DFT results

Crystal, Symmetry, System, Method, Remark, Result
Cs2SnBrCl3I2, Fmm2, -, HSE06, -, mean distance from Cl to its nearest neighbour 2.466 Å
BaHgAsF, P4/nmm, -, PBEsol, -, formation energy -1.77 eV/atom
Hf3CoGe2, Pnma, "(100) slab, 10.5 Å thick", PBEsol, -, density of states within about 0.2 eV of the Fermi level 0.686 states/eV per atom
Cu4Pd2Co8NiPt, I4/mmm, -, PBEsol, -, density of states within about 0.4 eV of the Fermi level 1.203 states/eV per atom; spin polarisation near the Fermi level -69.67 %; largest spin moment on one atom 1.707 μB; energy of mixing from Cu2PdCo4Ni and Cu2PdCo4Pt in the P4/mmm structure 0.892 meV/atom
zirconium diiodide, -, "substitutional Cl on the I site (site 1 of 2) in a sheet, substitution level 1/24", HSE06, -, substitution energy -0.85 eV
CsYZnTe3, Cmcm, "substitutional Hf on the Y site, substitution level 1/6", PBEsol, doubtful, net spin moment of the cell 0.500 μB; largest spin moment on one atom 0.216 μB
Hf2TaZr3GaBi2, Amm2, -, WC, -, density of states within about 0.4 eV of the Fermi level 0.646 states/eV per atom
full-Heusler TiFe2Si, -, -, BEEF-vdW, -, volume 11.5 Å³/atom